Calculated properties

vdW-DF3-opt2 run on Ca1 In5 Zn1 (P4/mmm), gold-for-zinc substitution, 1 out of 4 (remark: doubtful: it includes the strain energy of another functional's geometry) finished: ΔE_sub = -0.63 eV
HSE06 run on Co1 Rh1 Si2 Sr1 (I-4m2), nickel-for-silicon substitution, 1 out of 10 finished: ΔE_sub = 2.54 eV
optPBE-vdW run on B4 Ta3 (Immm), sulfur-for-boron substitution (3-fold site), 1 out of 20 (remark: doubtful: it includes the strain energy of another functional's geometry) finished: ΔE_sub = 5.23 eV
r2SCAN+SOC run on WSi5C6 (P2), N substituting for C (next to 3 Si and 1 W), 1 in 12 (remark: doubtful: it includes the strain energy of another functional's geometry) finished: ΔE_sub = -0.49 eV
PET-MAD-S 1.6 (machine-learned potential) run on BaSrZnAl (R3m), La substituting for Sr, 1 in 7 finished: ΔE_sub = -0.06 eV
r²SCAN run on Li7 O6 Ta1 (R3), zinc-for-lithium substitution (site 2 of 3), 1 out of 14 finished: ΔE_sub = 3.99 eV
SevenNet-0 (machine-learned potential) run on chalcopyrite AgInTe2, phosphorus-for-indium substitution, 1 out of 8 finished: ΔE_sub = 1.65 eV
SevenNet-l3i5 (machine-learned potential) run on Zr4PtGa3 (Pmm2), Pd substituting for Pt, 1 in 4 finished: ΔE_sub = 0.83 eV
SevenNet-l3i5 (machine-learned potential) run on O9 Te4 (R-3), bismuth-for-tellurium substitution (6-fold site), 1 out of 8 (remark: doubtful: it includes the strain energy of another functional's geometry) finished: ΔE_sub = 1.30 eV
PET-OMAD-S (machine-learned potential) run on Si1 Ta2 (I4/mcm), palladium-for-silicon substitution, 1 out of 8 finished: ΔE_sub = 1.41 eV
optB88-vdW run on Cd1 Hg3 Mg1 Te5 (Cm), phosphorus-for-tellurium substitution (next to 3 Cd and 1 Hg), 1 out of 15 (remark: doubtful: it includes the strain energy of another functional's geometry) finished: ΔE_sub = 1.18 eV
SevenNet-l3i5 (machine-learned potential) run on As3 Be4 Na1 (P4/mmm), mercury-for-sodium substitution, 1 out of 8 finished: ΔE_sub = 1.65 eV